First-principles data

## C penetration into W(110), 1.8 C nm⁻², initial state: lowest-energy site ≤ 2.15 Å deep, final state: lowest-energy site 2.15–4.3 Å deep
r2SCAN+rVV10 on rescaled rev-vdW-DF2 geometries results
zero-point-exclusive overall barrier height: 2.70 eV

## α-quartz SiO<sub>2</sub>(0001) surface with 9.7 geminal OH groups per nm², etch step (*O)2SiF2 + HCl(g) + H2O(g) → (*O)SiClF2 + *OH + H2O(g) (HCl breaking the Si-O back bond, with H2O as the proton's relay), 1.44 nm² slab model
HSE06-D3(BJ)//r2SCAN+rVV10 with a CCSD(T) cluster correction results
remark: r2SCAN+rVV10 missed its lab check on barriers; a better way to the gas may need less; a higher saddle may lie on the way; a lower adsorbed state, with the proton already passed, may exist; the saddle covers only a later part of the step
overall energy barrier (largest increase from any state to a subsequent one, including desorption): 1.73 eV

## Ru(0001) + 8.9 O nm⁻² (terrace), etch step *RuO + *O → RuO2(g) (the Ru is an adatom, and takes O from the terrace), A = 1.01 nm² per surface cell
RPBE//r2SCAN+rVV10 results
remark: not checked against measurements; a structure isn't fully relaxed; its electronic state is in doubt; the open-shell product is less sure
overall barrier including desorption (largest rise from any state to a later one): 2.71 eV

## a-HfO<sub>2</sub>, surface OH number density = 6.7 per nm², etch step *Hf + *OH + HBr(g) → *Hf-Br + H2O(g) (HBr turning OH into H2O), A = 1.19 nm² per surface cell
ωB97M-V//r2SCAN+rVV10 results
remark: not checked against measurements; no saddle was found; one patch of a glass that a learned potential made; the barrier from the intact adsorbed state is unknown
overall barrier including desorption (largest rise from any state to a later one): 0.57 eV

## near-surface H out-diffusion in Rh(111), 1.8 H atoms/nm², from the lowest-energy site at a depth of 2.15–4.3 Å to the lowest-energy site within 2.15 Å below the surface
r2SCAN+rVV10 on rescaled rev-vdW-DF2 geometries results
remark: the slab may have a lower magnetic state
zero-point-exclusive overall barrier height: 0.47 eV

## outward diffusive transport of nitrogen at the stepped (211)-oriented Ir surface, 1.4 N atoms/nm², from the lowest-energy site at a depth of 2.15–4.3 Å to the lowest-energy site within 2.15 Å below the surface
RPBE on rescaled rev-vdW-DF2 geometries results
zero-point-exclusive overall barrier height: 1.64 eV

## O penetration into Cu(111), 2.0 O nm⁻², initial state: lowest-energy site ≤ 2.15 Å deep, final state: lowest-energy site 2.15–4.3 Å deep
RPBE on rescaled rev-vdW-DF2 geometries results
zero-point-exclusive overall barrier height: 1.05 eV

## Mo(110) with 0.9 F per nm² on its terrace, etch step *MoO + *F → MoOF(g) (the Mo is an adatom, and takes F from the terrace), 1.12 nm² cell
r2SCAN+rVV10 results
remark: not checked against measurements; a higher saddle may lie on the way; the open-shell product is less sure
overall barrier including desorption (largest rise from any state to a later one): 5.45 eV

## Pt(111) with 3.7 Cl per nm² on its terrace, etch step *PtCl2 + *Cl → PtCl3(g) (the Pt is an adatom, and takes Cl from the terrace), 1.07 nm² cell
RPBE//r2SCAN+rVV10 results
remark: not checked against measurements; its electronic state is in doubt; the open-shell product is less sure
overall barrier including desorption (largest rise from any state to a later one): 2.15 eV

## H-terminated Si(111) (one H per surface Si atom), etch step (*Si)GeH3 + H(g) → *Si• + GeH4(g) (H• breaking the last Ge-Si back bond, from the Ge side), 1.15 nm² slab model
RPBE//r2SCAN+rVV10 results
remark: r2SCAN+rVV10 missed its lab check on barriers; no saddle was found; semilocal DFT tends to lower or remove radicals' barriers
overall energy barrier (largest increase from any state to a subsequent one, including desorption): 0.07 eV

## O penetration into Al(111), O coverage 2.0 atoms/nm², from the most stable surface site to the most stable subsurface site up to 2.15 Å deep
RPBE on rescaled rev-vdW-DF2 geometries results
zero-point-exclusive overall barrier height: 1.87 eV

## F-terminated β-Ga<sub>2</sub>O<sub>3</sub>(010) (11.6 F/nm²), ligand transfer F* + GaCl3 → Cl* + GaFCl2, which hands Cl to a top Ga atom (originally bonded to 3 F and 2 O), A = 1.37 nm² per surface cell
rev-vdW-DF2//r2SCAN+rVV10 results
remark: r2SCAN+rVV10 missed its lab check on barriers; a higher saddle may lie on the way; a lower path may exist; the ligand ends on another atom; the surface is metastable, as it has a lower form
overall barrier including desorption (largest rise from any state to a later one): 1.58 eV

## Br-covered Ge(001)-2×1, reaction H(g) + Br* → HBr(g) (abstraction by a radical) at a surface Ge atom, 2.56 nm² cell
RPBE//r2SCAN+rVV10 results
remark: r2SCAN+rVV10 missed its lab check on barriers; no saddle was found
overall energy barrier including desorption (largest rise from any state to a later one): 0.09 eV

## Ag(111) + 3.5 Br nm⁻² (terrace), etch step *AgBr + *Br → AgBr2(g) (the Ag is an adatom, and takes Br from the terrace), A = 1.15 nm² per surface cell
RPBE//r2SCAN+rVV10 results
remark: not checked against measurements; another form of the site takes a further ligand with no barrier; the open-shell product is less sure
overall barrier including desorption (largest rise from any state to a later one): 1.48 eV

## a-InGaZnO<sub>4</sub>, surface OH number density = 6.9 per nm², etch step *In + *OH + HBr(g) → *In-Br + H2O(g) (HBr turning OH into H2O, with its Br going to In), A = 1.16 nm² per surface cell
RPBE//r2SCAN+rVV10 results
remark: not checked against measurements; no saddle was found; one patch of a glass that a learned potential made; the barrier from the intact adsorbed state is unknown; the surface is metastable, as it has a lower form
overall barrier including desorption (largest rise from any state to a later one): 0.09 eV

## OH/H-terminated AlN(10-10), with one OH per surface Al and one H per surface N, reaction O-H* + Hf(NMe2)4 → O-Hf(NMe2)3* + HNMe2 (first ligand exchange), lateral cell area of 0.93 nm²
ωB97M-V//r2SCAN+rVV10 results
remark: r2SCAN+rVV10 missed its lab check on barriers; no saddle was found; the barrier from the intact adsorbed state is unknown
overall energy barrier including desorption (largest rise from any state to a later one): 1.21 eV

## H out-diffusion at Al-terminated RuAl(100), 1.4 at./nm² of H, subsurface-to-surface migration between the most stable sites, starting depth up to 2.15 Å
r2SCAN+rVV10 on rescaled rev-vdW-DF2 geometries results
remark: not checked against measurements; has an imaginary mode, so a lower structure may lie near
zero-point-exclusive overall barrier height: 0.57 eV

## (2×1) phase of Cl-covered Si(001), reaction Ge2H6(g) + Cl* → GeH3* + GeH3Cl(g) (exchange with a surface group; the two bonds swap partners) at a surface Ge atom next to Ge, lateral cell area of 2.36 nm²
HSE06-D3(BJ)//r2SCAN+rVV10 results
remark: not checked against measurements; includes a rearrangement after desorption
overall energy barrier including desorption (largest rise from any state to a later one): 2.12 eV

## C out-diffusion at the Al/Sc-terminated Al<sub>3</sub>Sc(111) surface, 1.1 C atoms/nm², from the lowest-energy site at a depth of 2.15–4.3 Å to the lowest-energy site within 2.15 Å below the surface
rev-vdW-DF2 results
remark: not checked against measurements; run without spin, though it may be magnetic
zero-point-exclusive overall barrier height: 1.70 eV
ZPE correction to the activation energy: -0.04 eV
pre-exponential factor at 300 °C: 9.9e+12 s⁻¹

## H out-diffusion at Sc-terminated ScSi(010), axes c < a < b, 1.7 H atoms/nm², from its most stable site 2.15 to 4.3 Å deep to that up to 2.15 Å deep
RPBE on rescaled rev-vdW-DF2 geometries results
remark: not checked against measurements; run without spin, though it may be magnetic
zero-point-exclusive overall barrier height: 0.87 eV

## outward diffusion of H at the Si-terminated MnP-type RhSi(011) surface, axes b < a < c, 1.3 H atoms/nm², from its most stable site 2.15 to 4.3 Å deep to that up to 2.15 Å deep
r2SCAN+rVV10 on rescaled rev-vdW-DF2 geometries results
remark: not checked against measurements
zero-point-exclusive overall barrier height: 0.39 eV

## inward diffusion of C at the Pd(111) surface, 1.7 C atoms/nm², from its most stable site on the surface to that up to 2.15 Å deep
rev-vdW-DF2 results
zero-point-exclusive overall barrier height: 0.28 eV
ZPE correction to the activation energy: -0.01 eV
pre-exponential factor at 300 °C: 6.6e+12 s⁻¹

## α-AlF<sub>3</sub>(01-12) with a single AlF<sub>3</sub> ad-unit, ligand transfer F* + HCOOH → HCOO* + HF, which hands HCOO to the added Al atom (originally bonded to 5 F), A = 1.92 nm² per surface cell
ωB97M-V//r2SCAN+rVV10 results
remark: r2SCAN+rVV10 missed its lab check on barriers; a higher saddle may lie on the way; a lower path may exist; the barrier may be largely the molecule's release from another site; the product has a lower form
overall barrier including desorption (largest rise from any state to a later one): 2.60 eV

## F diffusion from below toward the Si-terminated (111) facet of C54 TiSi<sub>2</sub>, axes a < b < c, the most weakly bound atom of an adsorbed layer of 4.4 F atoms/nm² (3 per cell), with the others left on the surface, from its most stable site 2.15 to 4.3 Å deep to that up to 2.15 Å deep
BEEF-vdW on rescaled rev-vdW-DF2 geometries results
remark: not checked against measurements; the clean surface is partly reconstructed; a lower route may have been missed
zero-point-exclusive overall barrier height: 0.31 eV